Relaxed structures from a DFT study of the aqueous cleavage of the Hf-N bond of Hf(NH2)3-NHHf(NH2)3 (a cluster model of a nitrogen-rich nitride of Hf) by HCl; 3 further explicit waters, its parts already together

They can include metastable forms and fragments. Learned potentials proposed many of the starting structures.

The products' complex (1 Cl, 20 H, 2 Hf, 7 N and 3 O atoms, singlet), relaxed in B3LYP-D4 in a continuum of water:
33
pbc="F F F"
N -3.357 -0.071 -1.511
Hf -0.979 0.311 -1.73
N -1.457 0.925 0.573
N -1.88 2.662 -2.002
N -1.083 0.368 -3.84
Hf 2.072 -1 1.88
N 1.611 -2.357 0.061
N 3.996 -1.7 2.167
N 1.98 -0.009 4.014
Cl -0.299 -1.716 2.581
O 0.832 1.201 -1.366
O 2.226 0.579 0.939
O -0.645 -1.523 -1.41
H -3.589 -0.614 -0.675
H -3.69 -0.619 -2.309
H -2.416 1.216 0.779
H -0.852 1.694 0.871
H -2.774 2.713 -2.497
H -2.008 3.177 -1.128
H 1.165 0.6 4.132
H 1.461 -3.334 0.328
H 0.759 -2.053 -0.478
H 1.93 -0.703 4.767
H 4.231 -2.557 2.671
H 2.807 0.564 4.202
H 2.393 -2.36 -0.6
H 1.35 0.993 -0.552
H -1.249 0.14 1.2
H 4.865 -1.268 1.851
H -1.274 1.189 -4.416
H -1.217 3.209 -2.557
H -3.94 0.77 -1.479
H -0.966 -0.427 -4.468
